formula  system  method  shortest O-Mo distance (adsorbate O, surface Mo) [angstrom]  d_C–C of the adsorbed species [angstrom]  adsorbate C–O bond length [angstrom]
CH3CH(CH3)OH* on Mo(110) with C5H5 preadsorbed at 2.3 nm⁻²  supercell area of 1.75 nm²  rev-vdW-DF2  2.31  1.51  1.48